Calculated properties

S-adsorbed Cu(110) (θ = 1.4 S/nm², initially adsorbate-free surface), reaction H2S(g) → S(surface) + H2(g), 0.72 nm² cell by rev-vdW-DF2//r2SCAN+rVV10 (remark: r2SCAN+rVV10 missed its lab check) => avg. reaction energy, zero to current coverage -1.68 eV
glassy InGaZnO4, Zn atom (bonded to 4 O; 3.43 Å from the defect) at interstitial H (charge -1; as a hydroxyl; nearest metals Zn at 2.6 Å, Zn at 2.7 Å, In at 2.7 Å, In at 2.9 Å and Zn at 3.4 Å) by r²SCAN (remark: not checked against measurements; a learned potential made the glass; it may ionize in a larger cell; metals trap two of the electrons, and in HSE06 such forms are almost never as stable as charge +1; without the cell's charged background, about 0.2 eV higher per unit of positive charge; with the core hole its sign may differ) => Zn 1s XPS binding energy shift (initial-state approximation) referenced to the mean of all Zn sites in the defect-free film 0.24 eV, ΔEB(Zn 1s, initial state) with respect to the same site in the defect-free cell 0.02 eV
Si3N4 with an amorphous structure, reaction Si-N + H2S → Si-SH + H-N of one molecule with one Si-N bond, at one 1.74 Å bond picked as typical, with the attacked Si bonded to 4 N, and the leaving N to 3 Si at angles of 109° and 130° to the bond, in the product by r2SCAN+rVV10 (remark: a learned potential made the glass; other bonds change too; the attacked bond doesn't fully break) => r(Si_attacked–N_leaving) 1.90 Å, Si–S distance (attacked atom to the molecule's S) 2.34 Å, separation between the incoming molecule's S and the transferred H 3.64 Å, N(leaving)–H(transferred) distance 1.06 Å
amorphous Al2O3 with 7.2 OH per nm², N atom (bonded to 2 C and Si; accepting an H bond from O) of intact adsorbed SiMe2(NMe2)2, coverage 0.90 per nm² by PBEsol ΔSCF on r2SCAN+rVV10 geometries (remark: its lab check passed, but had no case like this; one small patch, and a learned potential made the glass; the surface is metastable, as it has a lower form) => BE(N 1s) relative to E_vac of the surface prior to adsorption (single-line experimental calibration) 404.70 eV
Nb2N (P-31m), Ag on Nb's site, rich limits set by the pure elements or spontaneous vacancies, ignoring other compounds by optB86b-vdW on r2SCAN geometries (remark: not checked against measurements) => defect formation energy of dissolved Ag, Nb-rich chemical potentials, bulk Ag reference 3.26 eV, defect formation energy of dissolved Ag, N-rich chemical potentials, bulk Ag reference 1.68 eV
non-crystalline HfO2 layer over a non-crystalline InGaZnO4 underlayer, O atom (bonded to 1 In at 2.14 Å and 3 Hf at 2.21 to 2.40 Å; 1.5 Å into the amorphous HfO2 from the interface) in a stack by PBEsol ΔSCF on HSE06 geometries (remark: atoms' shifts narrowly missed their lab check; one small model of the interface; the band offset between the layers probably has the wrong sign) => O 1s core-level shift with respect to the mean binding energy in the a-InGaZnO4 interior -0.02 eV, initial-state ΔBE(O 1s) vs. mean line in the a-InGaZnO4 interior -0.02 eV, O 1s final-state shift vs. the mean BE inside the a-InGaZnO4 layer 0.00 eV
H interstitial in amorphous In-Ga-Zn-O (In:Ga:Zn = 2:1:2), charge +1, as a hydroxyl whose O is bonded to Ga at 2.00 Å, In at 2.13 Å, In at 2.47 Å, with the next O 1.67 Å from H by r²SCAN (remark: a learned potential made the glass; this method's wavenumbers just missed their lab check) => harmonic ν(O-H) 3015 cm⁻¹, O–H bond distance 1.000 Å, Bader net charge on hydrogen 0.63 e
gas-phase reaction ZnCl(NEtMe) → ZnHCl + MeN=CHMe by transition-state theory on r2SCAN-D4//PBE0-D3(BJ) (remark: not checked against measurements) => log10[k∞(200 °C)/s⁻¹] -4.9, log10[k∞(300 °C)/s⁻¹] -1.6, log10[k∞(400 °C)/s⁻¹] 0.6
non-crystalline SiO2 with 4.1 surface OH groups per square nanometer, reaction O-H* + Hf(NEtMe)4 → O-Hf(NEtMe)3* + HNEtMe (Hf(NEtMe)4 = tetrakis(ethylmethylamido)hafnium) at a full inhibitor layer of butylphosphonic acid (bound by BuPO3H2 + OH* → PC4H10O3* + H2O; 3.4 per nm²), 1.45 nm² cell by r2SCAN+rVV10 (remark: not checked against measurements; from a constrained structure, not a true saddle; one patch of a glass that a learned potential made; the slab has a lower form) => apparent activation energy relative to the separated reactants 4.27 eV, Ea from the adsorbed state 5.23 eV
Si2N2O (Cmc21), Al on Si's site next to interstitial H, charge -1, spin 1/2, about C1 symmetry, nucleus: N with 2 Si at 1.68 Å and 1 Al at 1.84 Å, 2.46 Å from the atom with the most spin by DD-PBE0 on HSE06 geometries (remark: this charge is never the stable one; the sign means little, as η is near 1) => ¹⁴N nuclear quadrupole coupling constant -1.48 MHz
Si(111) surface with each topmost Si atom capped by a single CH3, etch step (*Si)3Si(CH3) + HF(g) + H2O(g) → (*Si)2SiF(CH3) + *SiH + H2O(g) (HF breaking the Si-Si back bond, with H2O as the proton's relay), 1.15 nm² cell by RPBE//r2SCAN+rVV10 (remark: not checked against measurements) => E_coads (both molecules before reaction, negative when bound) -0.28 eV, overall reaction energy (isolated reactants to isolated products) 0.78 eV, ΔE (separated reactants → adsorbed products) 0.82 eV, desorption energy E_des of the volatile product -0.04 eV
the reaction CH3C(CH3)N* + O* → CH3C(CH2)N* + OH* on Co(0001) by rev-vdW-DF2 (remark: not checked against measurements) => reaction energy E_rxn, non-interacting separate adsorbates 0.24 eV
gas-phase DEA channel SnCl2(NH2)2 + e⁻ → SnCl2(NH2)⁻ + NH2 by B2GP-PLYP-D3(BJ)//ωB97X-D3(BJ) (remark: not checked against measurements) => thermodynamic threshold energy at 0 K -0.43 eV
conversion of aqueous [Ni(H2O)6]²⁺ to [Ni(C2H4NO2)(H2O)4]⁺ with uptake of one C2H4NO2⁻ and loss of 2 H2O, ligand, in any protonation state: glycinate by PBE0-D3(BJ)/SMD//B3LYP-D4 with no outer waters (remark: the same calculation in ωB97M-V/SMD missed its lab check; the method's mean absolute error on like measurements is 8.8 log units) => log10 of the complex formation constant at 25 °C 16.0
Σ61 (11 1 0)[001] symmetric tilt grain boundary in bcc Ta by r²SCAN (remark: not checked against measurements) => ideal work of separation 4.56 J m-2
cubic C (Fd-3m), substitutional Al impurity, charge 0, spin 1/2, about C3v symmetry, nucleus: C with 4 C at 1.52 to 1.56 Å, 4.17 Å from the atom with the most spin, mean of 3 alike by r2SCAN on HSE06 geometries => Voronoi spin population of the atom 0.012 electrons